r2SCAN run on delta-yttrium(II) hydride finished: optical absorption per unit volume of a small spherical particle in water between 400 and 700 nm = 11 μm²/μm³, optical absorption per unit volume of a small spherical particle in water between 700 and 1350 nm = 30 μm²/μm³
r2SCAN run on Ru5Al4Sn in No. 123 finished: optical absorption per unit volume of a small spherical particle in water between 400 and 700 nm = 18 μm²/μm³, optical absorption per unit volume of a small spherical particle in water between 700 and 1350 nm = 12 μm²/μm³